DFT results

the reaction H2O* + O* → 2 OH* on Al-terminated D023-ZrAl3(110) / optB88-vdW//rev-vdW-DF2 (remark: not checked against measurements) / surface reaction energy ΔE, each adsorbate in its own cell: -0.86 eV
reaction Ir(C2H4)2(Cp)* → Ir(C2H4)(Cp)* + C2H4* on Ir(211) / rev-vdW-DF2 (remark: this method puts whole depositions too far uphill; an adsorbate's ring lies on the surface, and has nearly left its metal) / surface reaction energy ΔE, each adsorbate in its own cell: -0.57 eV
a-Si3N4 with 4.3 NH2/nm² and 4.3 NH/nm², etch step (*N)2Si(OH)2 + H2O(g) + H2O(g) → (*N)Si(OH)3 + *NH + H2O(g) (H2O breaking the Si-N back bond, with a second H2O as the proton's relay; once the site has reacted with 1 H2O), at the Si that starts bonded to O at 1.65, O at 1.66, N at 1.74 and N at 1.74 Å, whose 1.74 Å bond breaks, 1.16 nm² cell / RPBE//r2SCAN+rVV10 (remark: not checked against measurements; its edge-sharing tetrahedra may be unusually reactive; one patch of a glass that a learned potential made; one site of one small amorphous model; the surface is metastable, as it has a lower form) / reaction energy from separated reactants to separated products: 0.15 eV / relative energy of the adsorbed product state (separated reactants = 0): 0.13 eV
vitreous La2Si2O7, reaction La-O + NH3 → La-NH2 + H-O of one molecule with one La-O bond, mean over 3 typical bonds / r2SCAN on r2SCAN+rVV10 geometries (remark: the same calculation in r2SCAN+rVV10 missed its lab check on reaction energies; a learned potential made the glass; the search is unsure in glasses with a metal; at some sites the attacked bond doesn't fully break; at some sites it includes a lasting rearrangement of the glass) / energy change on reaction, starting from the free gas and the gas-free glass (negative when favoured): 1.42 eV
the reaction Ru(chd)(CO)3* → Ru(CO)3* + chd* on Ru(10-15), chd: 1,3-cyclohexadiene / rev-vdW-DF2 (remark: this method puts whole depositions too far uphill) / surface reaction energy ΔE, each adsorbate in its own cell: -1.34 eV
Ge(110) with one H bonded to every outermost Ge atom, etch step (*Ge)(*GeH)2GeI + I2(g) → (*Ge)(*GeH)GeI2 + *GeHI (I2 breaking the Ge-Ge chain bond), 1.36 nm² cell / RPBE//r2SCAN+rVV10 (remark: not checked against measurements) / reaction energy relative to the separated reactants, at the most favorable site found: 1.99 eV
splitting of SiF2N(CH3)2* into N(CH3)2* and SiF2* on the (010) face of NiSi terminated by nickel and silicon (b the shortest axis, c the longest) / rev-vdW-DF2 (remark: not checked against measurements) / surface reaction energy ΔE, each adsorbate in its own cell: 0.12 eV
reaction CuI* → Cu* + I* on Al/Cu-terminated η2-CuAl(001) (axes b < c < a) / RPBE//rev-vdW-DF2 (remark: this method puts whole depositions too far uphill) / surface reaction energy ΔE, each adsorbate in its own cell: 0.33 eV